First-principles data

Within r2SCAN, Gd3NbO7 in Pc is found to have a magnetization M of 0.00 Bohr magnetons per atom.

Within r2SCAN+U+rVV10, NaMn2Cl5 in Cmcm is found to have a magnetization M of 0.00 Bohr magnetons per atom.

Within r2SCAN, monoclinic La-Co-In compound La₆CoIn in C2/m, no. 12 is found to have a magnetization M of 0.00 Bohr magnetons per atom.

NbVO4 in C2/c was studied in r2SCAN+U, where its magnetization M equals 0.00 Bohr magnetons per atom.

Within r2SCAN, hexagonal titanium cobalt germanide Ti₆CoGe₂ in P6̄2m, no. 189 is found to have a magnetization M of 0.00 Bohr magnetons per atom.

cubic sodium palladium chloride Na₆PdCl₈ in Fm3̄m, no. 225 was studied in r2SCAN, where its magnetization M equals 0.00 Bohr magnetons per atom.

Within r2SCAN, Mg14CrAl in P-6m2 is found to have a magnetization M of 0.00 Bohr magnetons per atom.

tetragonal Rh-Ir-Pt compound RhIrPt₆ in P4/mmm, no. 123 was studied in r2SCAN, where its magnetization M equals 0.00 Bohr magnetons per atom.